DFT results

Compound; Symmetry; Case; Functional; Remark; Log10 of the equilibrium pairing constant (the pairs' concentration over the product of the lone atoms', all per host atom, in dilute solution at 100 °C); Log10 of the equilibrium pairing constant (the pairs' concentration over the product of the lone atoms', all per host atom, in dilute solution at 400 °C)
cubic Cu (copper); Fm-3m; B-C interstitial pair, periodic simulation cell of 108 sites; PBEsol on rescaled r2SCAN geometries; "not checked against measurements; the lone B has another site of nearly the same energy; only an order of magnitude, with no vibrational entropy"; 5.1; 3.3